First-principles data

HISS+SOC run on Au3Cu2, (001) slab, film thickness ca. 13 Å, Miller indices {111} referred to the underlying tetragonal lattice finished: calculated band gap = 0.00 eV
HSE06 run on InGaAl6P4As4 (Imm2) finished: calculated band gap = 1.82 eV
HSE06 run on Zr2TiRuN4 (P21/m) finished: calculated band gap = 0.00 eV
HSE06 run on Zr2W2C3 (R-3m) finished: calculated band gap = 0.00 eV
PBEsol run on BaSr2In3, (101) slab, film thickness ~8 Å, {310}-oriented with respect to the parent cubic axes finished: calculated band gap = 0.00 eV
optPBE-vdW run on Mg2FeGa3(010) surface (Cmcm), 8.5 Å thick film finished: calculated band gap = 0.00 eV
HISS run on Ti2TaBi(110) surface (P4/mmm), 12.3 Å thick film finished: calculated band gap = 0.00 eV
r2SCAN+rVV10 run on IrAl3 (Cmcm) finished: calculated band gap = 0.00 eV